| crystal | system | method | remark | orders of magnitude in uptake-rate ratio, TiN(100) over Si3N4, at 150 °C | orders of magnitude in uptake-rate ratio, TiN(100) over Si3N4, at 250 °C |
|---|---|---|---|---|---|
| clean TiN(100) versus NH2/NH-terminated amorphous Si3N4 (4.3 and 4.3 nm⁻², respectively) | initial uptake of RuO4 after the inhibitor pyridine (100 Pa; a layer with a one-molecule gap in each cell wherever it stays), gas-phase precursor at a pressure of 10 Pa | transition-state theory on optB88-vdW//r2SCAN+rVV10 (no better than guessing on published processes) | r2SCAN+rVV10 missed its lab check on sticking probabilities; first steps on ideal surfaces, not a film's selectivity; one patch of a glass that a learned potential made; the slab has a lower form; this approach missed its lab check on selectivity; uptake on TiN(100) may be too high | 7.9 | 7.3 |